* Mg2S2SeZn [C2, monoclinic]: PET-OMAD-S (machine-learned potential) (remark: without LO-TO splitting) highest optical phonon frequency at Γ 360 cm^-1
* ordered ScIn0.5Ga0.5O3 [R3, rhombohedral]: AM05 (remark: doubtful) harmonic average of the effective mass of holes over crystal directions 2.132 m₀
* AsS2 [Pa-3, cubic]: r2SCAN+D3(BJ) average volume per atom 18.9 Å³ per atom
* Mn2Ga5 [P4/mbm], +3.6% biaxial strain in the (110) plane, other dimensions held: DFT (PBEsol) (remark: doubtful) E_strain 30.21 meV atom⁻¹
* Cu2Sn2Y [P4/nmm, tetragonal], +2% biaxial strain parallel to (001), zero out-of-plane strain: r2SCAN+D3(BJ)-ATM E_strain 9.716 meV atom⁻¹, average in-plane stress (tensile positive) 3.726 GPa
* As3Ga7N2Sb2 [R3m, rhombohedral], 0.5 GPa: DFT (PBEsol) calculated VBM–CBM gap 0.00 eV
* Sc4Ta2O11 [P-1]: DFT (PBEsol) (remark: doubtful) electron effective mass 2.96 m₀
* Cu2S4SnZn [I-4, tetragonal], 8 GPa: hybrid DFT (HSE06) calculated VBM–CBM gap 1.72 eV
* SbTi2 [Pnma, orthorhombic]: MS0 ΔHf -0.54 eV per atom
* HgPb2S5Sn2 [Cm, monoclinic], Cm ordering, 62% unlike pairs: SevenNet-0 (machine-learned potential) average volume per atom 26.6 Å³ per atom
* C3Hf2OZr2 [R-3m, rhombohedral], 5 GPa: DFT (r2SCAN) average volume per atom 12.3 Å³ per atom
* ordered Ta0.25Nb0.75As0.5P0.5 [C2, monoclinic], biaxial ε∥ = +4.5%, (001) plane: SCAN DOS near EF (about ±0.2 eV) 0.176 states/eV per atom
* Ag5Zr [P4/mmm, tetragonal]: MACE-MPA-0 (machine-learned potential) Voigt–Reuss–Hill shear modulus 24.53 GPa, E_Hill 67.19 GPa, elastic stiffness constant C11 110.1 GPa, elastic stiffness constant C12 62.25 GPa, elastic stiffness constant C13 81.19 GPa, elastic stiffness constant C33 104.4 GPa
* MgPb3S5Sn [R3m, rhombohedral]: MACE-MPA-0 (machine-learned potential) ΔHf -0.65 eV per atom
* Cd3SeTe2 [C222, orthorhombic]: DFT (LDA) calculated VBM–CBM gap 0.00 eV
* Be2Cd3Te5 [R3m, rhombohedral]: DFT (r2SCAN) average volume per atom 30.1 Å³ per atom
* Ti5In4Ga [P4/mmm], +3% uniaxial strain along [110]: hybrid DFT (HSE06) DOS near EF (about ±0.2 eV) 0.385 states/eV per atom
* CuInO3Zn [P3m1, trigonal]: r2SCAN+D3(BJ) ΔHf -1.21 eV per atom
* Rb2LiCrI6 [P-3m1], -2.25% biaxial strain in the (0001) plane: MS0 maximum spin magnetic moment on a single atom 2.999 μ_B
* ordered ScHf2.5Zr0.5N4 [I4/mmm, tetragonal], 6 GPa: DFT (r2SCAN) average volume per atom 11.3 Å³ per atom
* Bi3In2Sb [P-6m2, hexagonal], -3% axial strain in the [0001] direction: DFT (r2SCAN) (remark: doubtful: the k-mesh, or the interpolation on it, may be too coarse) DOS near EF (about ±0.2 eV) 0.481 states/eV per atom, E_strain 7.418 meV atom⁻¹, applied uniaxial stress (σ > 0 for tension) -2.984 GPa
* MgRhSc2 [P4/mmm, tetragonal], same cell size and shape as MgSc2Co: r2SCAN+SOC calculated VBM–CBM gap 0.00 eV
* ordered Sr2Zn0.5Cd0.5Ge2OS6 [P-4, tetragonal]: r2SCAN+rVV10 ΔHf -1.50 eV per atom
* Cr6Fe7 [R-3m, rhombohedral], biaxial ε∥ = +1%, (0001) plane: DFT (PBEsol) (remark: doubtful) out-of-plane strain ε⊥ for the (0001) orientation -0.600 %